Calculated properties

| Crystal | Space group | Functional | Remark | Average electron effective mass [m0] |
|---|---|---|---|---|
| SnGe2STe2 | No. 8 | mBJ | doubtful | 0.25 |
| Y3Sc2Ga3N8 | No. 8 | GGA-PBEsol | - | 0.61 |